Computed values

rhombohedral GaIn5NP4As (#146); DFT (PBEsol); volume per atom: 22.9 Å3/atom
Y2Co2In (C2/c); r2SCAN+rVV10; volume per atom: 20.0 Å3/atom
rhombohedral RhScSr3O6 (#167), Ag substituting for Sr, 1 in 12; MS-PBEl; total spin moment per cell: 0.999 μ_B; maximum site-projected spin moment: 0.157 μ_B
Pb3Sn2S3Se2 (Cm), neutral S-on-Se antisite (next to 3 Pb and 3 Sn), 30-atom cell; r2SCAN meta-GGA; average outward displacement of the defect's nearest neighbors: -0.056 angstrom; maximum host-atom displacement Δr_max: 0.117 angstrom
tetragonal Cu2AuLa2 (#127), Cd substituting for Cu, 1 in 12; DFT (PBEsol); mean density of states in a window of roughly ±0.4 eV centred on EF: 0.827 states/eV per atom
hexagonal Ni3GeSi (#187), (11-20) face, 7.6 Å film; mBEEF (remark: doubtful: it includes the strain energy of another functional's geometry); surface energy per unit area: 1.66 J m-2
rhombohedral SnPb4SSe4 (#160), (11-20) face, 8.5 Å film; HSE06 hybrid DFT; computed direct band gap: 1.649 eV
orthorhombic Pt3La2As (#69), P substituting for As, 1 in 6; DFT (PBEsol); mean density of states in a window of roughly ±0.4 eV centred on EF: 0.494 states/eV per atom
monoclinic iron(II) diphosphate (#14), neutral interstitial Cu, 44-atom cell; TASK; total spin moment per cell: 31 μ_B; maximum site-projected spin moment: 3.756 μ_B
RbTe (Pbam), Ba substituting for Rb, 1 in 16; DFT-LDA (remark: doubtful: it includes the strain energy of another functional's geometry); substitutional energy: -0.79 eV
Y2Sb (P4/nmm), (100) surface, 11.0 Å film; r2SCAN+SOC (remark: doubtful: it includes the strain energy of another functional's geometry); surface energy per unit area: 1.02 J m-2
β-diarsenic tritelluride, nanosheet, 1 layer; DFT-LDA; average electron effective mass: 0.06 m_0
In4AlSb5 (I-4), Ti substituting for Al, 1 in 4; r2SCAN meta-GGA; lattice parameter a: 10.24 angstrom; cell parameter along the c axis: 6.502 angstrom; average distance from the impurity site to the 4 nearest atoms: 2.734 angstrom; relative change in volume per atom: 0.529 %
monoclinic AgNCO (#11), Ni substituting for Ag, 1 in 8; GW (G0W0 from r2SCAN); computed largest energy gap near the Fermi level: 2.408 eV; computed energy gap between occupied and unoccupied states: 2.408 eV
trigonal W2SSeTe2 (#156); GW (G0W0 from r2SCAN); computed largest energy gap near the Fermi level: 0.713 eV; computed energy gap between occupied and unoccupied states: 0.713 eV
Au4Ga3 (Fmm2); r2SCAN meta-GGA; mean density of states in a window of roughly ±0.4 eV centred on EF: 0.360 states/eV per atom